compound & case & functional & remark & result \\
\hline
clean TiN(100) & reaction [C2H6N]* + Ru(EtCp)2 → EtCp* + [C2H6N]Ru(EtCp) (Ru(EtCp)2 = bis(ethylcyclopentadienyl)ruthenium) at a full inhibitor layer of bis(dimethylamino)dimethylsilane (bound by SiMe2(NMe2)2 → SiC4H12N* + C2H6N*; 1.1 per nm²), less one molecule per cell,, 1.78 nm² of surface per supercell & optB88-vdW//r2SCAN+rVV10 & not checked against measurements; the separated products may be too high & reaction energy from the separated reactants to the separated products 2.23 eV \\
reaction Al(N(CH3)2)(C2H5)* → Al(N(CH3)2)* + C2H5* on Al-terminated γ-TiAl(110) & - & rev-vdW-DF2 & this method puts whole depositions too far uphill & energy of reaction with all species adsorbed separately 0.81 eV \\
a-Al$_{2}$O$_{3}$ with a surface OH coverage of 7.2 per nm² & reaction Mo(CO)6 → Mo(CO)5* + CO at a full inhibitor layer of ethanol (bound by EtOH + OH* → C2H5O* + H2O; 5.4 per nm²), 1.11 nm² of surface per supercell & HSE06-D3(BJ)//r2SCAN+rVV10 & not checked against measurements; a surface atom is drawn up, over an unknown barrier; one patch of a glass that a learned potential made; the slab has a lower form & ΔE$_{rxn}$ (separated reactants → adsorbed products) 1.92 eV; reaction energy from the separated reactants to the separated products 2.01 eV \\
a-Si$_{3}$N$_{4}$ with 4.3 NH$_{2}$/nm² and 4.3 NH/nm² & reaction N-H* + MoO2Cl2 → N-MoO2Cl* + HCl at a full inhibitor layer of butyltrihydroxysilane (bound by Si(nBu)(OH)3 + NH2* → SiC4H11O3* + NH3; 3.4 per nm²), less one molecule per cell,, 1.16 nm² of surface per supercell & HSE06-D3(BJ)//r2SCAN+rVV10 & not checked against measurements; its edge-sharing tetrahedra may be unusually reactive; one patch of a glass that a learned potential made; the reference layer relaxed to a lower form; the separated products may be too high; the slab has a lower form & reaction energy from the separated reactants to the separated products -0.19 eV \\
Ru (0001), bare & reaction C3H7ClSi* → C3H7* + ClSi* at a full inhibitor layer of trichloro(propyl)silane (bound by Si(nPr)Cl3 → SiC3H7Cl* + 2 Cl*; 1.3 per nm²), 1.57 nm² of surface per supercell & optB88-vdW//r2SCAN+rVV10 & r2SCAN+rVV10 missed its lab check on layers' densities and losses; the products may lie far above their lowest places & reaction energy to the adsorbed products 0.35 eV \\
amorphous TiO2 with 4.1 OH per nm² & reaction [C2H5O]* + Ru(tmm)(CO)3 → [C2H5O]Ru(tmm)(CO)2* + CO (Ru(tmm)(CO)3 = tricarbonyl(trimethylenemethane)ruthenium) at a full inhibitor layer of ethanol (bound by EtOH + OH* → C2H5O* + H2O; 4.1 per nm²), 1.46 nm² cell & ωB97M-V//r2SCAN+rVV10 & not checked against measurements; one patch of a glass that a learned potential made & ΔE$_{rxn}$ (separated reactants → adsorbed products) 0.39 eV \\
hydroxylated ($\bar{1}$11) surface of monoclinic ZrO$_{2}$, with 4.5 bridging OH groups per nm² & reaction Mo(CO)6 → MoC6O6* (in which its C bonds to the surface's O), 1.33 nm² of surface per supercell & HSE06-D3(BJ)//r2SCAN+rVV10 & not checked against measurements & ΔE$_{rxn}$ (separated reactants → adsorbed products) -0.93 eV \\
loss of one H atom from adsorbed HCOOH to the Mo(111) surface, leaving HCOO* and H* & - & optB88-vdW//rev-vdW-DF2 & not checked against measurements & energy of reaction with all species adsorbed separately -1.10 eV \\
reaction Rh(C2H4)2(acac)* + O* → Rh(C2H4)2* + CH3C(O)2CHC(CH3)O* on Rh(111) & acac: acetylacetonate & optB88-vdW//rev-vdW-DF2 & this method puts whole depositions too far uphill & energy of reaction with all species adsorbed separately 0.94 eV \\
borosilicate glass with four B to 15 Si (modelled as Si30B8O72) & reaction B-O + NH3 → B-NH2 + H-O of one molecule with one B-O bond, at one 1.36 Å bond picked as typical, with the attacked B bonded to 3 O, and the leaving O to 1 B and 1 Si at an angle of 125° to the bond & r2SCAN on r2SCAN+rVV10 geometries & the same calculation in r2SCAN+rVV10 missed its lab check on reaction energies; the glass is a bond-switching model & net reaction energy E$_{rxn}$ (reference: molecule in vacuum and empty glass matrix, negative values favorable) 0.34 eV \\
a-SiO$_{2}$ with a surface OH coverage of 4.1 per nm² & reaction [C4H7O2]* + Ru(tmm)(CO)3 → [C4H7O2]Ru(tmm)(CO)2* + CO (Ru(tmm)(CO)3 = tricarbonyl(trimethylenemethane)ruthenium) at a full inhibitor layer of butanoic acid (bound by nPrCOOH + OH* → C4H7O2* + H2O; 3.4 per nm²), less one molecule per cell,, 1.45 nm² of surface per supercell & optB88-vdW//r2SCAN+rVV10 & not checked against measurements; one patch of a glass that a learned potential made; the slab has a lower form & ΔE$_{rxn}$ (separated reactants → adsorbed products) 0.43 eV \\
dissociation of adsorbed CoH(PF$_{3}$) into adsorbed Co(PF$_{3}$) and H on the Al/Co-terminated CoAl(110) surface & - & optB88-vdW//rev-vdW-DF2 & this method puts whole depositions too far uphill; a ligand is bound by another atom than usual; the program warned about an electronic state & energy of reaction with all species adsorbed separately -0.08 eV \\
bare Cu(111) & reaction HfCp(NMe2)3 → C11H22HfN3* + H* (by C-H scission; HfCp(NMe2)3 = (cyclopentadienyl)tris(dimethylamido)hafnium) at a full inhibitor layer of pivalic acid (bound by tBuCOOH → C5H9O2* + ½ H2; 3.4 per nm²), 1.48 nm² cell & r2SCAN+rVV10 & not checked against measurements; a product has no bond to the surface, and might desorb; the inhibitors move aside, over an unknown barrier & ΔE$_{rxn}$ (separated reactants → adsorbed products) 0.32 eV \\
dissociation of adsorbed SiF$_{3}$ into SiF$_{2}$* and F* on Si-terminated t-MoSi$_{2}$(112) (tetragonal) & - & rev-vdW-DF2 & not checked against measurements & energy of reaction with all species adsorbed separately 0.02 eV \\
breakup of surface-bound CHOH into surface-bound COH and H fragments on (021)-oriented, Si-terminated C49 TiSi$_{2}$ (crystal axes chosen so that a < c < b) & - & optB88-vdW//rev-vdW-DF2 & not checked against measurements & energy of reaction with all species adsorbed separately 0.03 eV \\
carbon-depositing step CH$_{3}$C* → CH$_{3}$* + C* on mixed aluminum/rhodium-terminated RhAl(110) & - & optB88-vdW//rev-vdW-DF2 & not checked against measurements & energy of reaction with all species adsorbed separately 1.15 eV \\